Calculated properties

Formula  Case  Theory  Remark  IR intensity per cell summed over both in-plane directions [km/mol]
SiO₂(101) (α-cristobalite, 4.9 single silanols/nm²)  band of the symmetric Si-O stretch of O bonded to two Si (mixed with the symmetric Si-C stretch of CH3 bonded to Si; motion of the slab's own bonds; one mode per cell) at the reacting site after the step O-H* + SiMe2(NMe2)2 → O-SiMe2(NMe2)* + HNMe2, 1.6 nm² cell  DFT (PBEsol)  not checked against measurements; the product may have lower forms; less sure, as it couples to atoms that were held; rough, from few k-points  49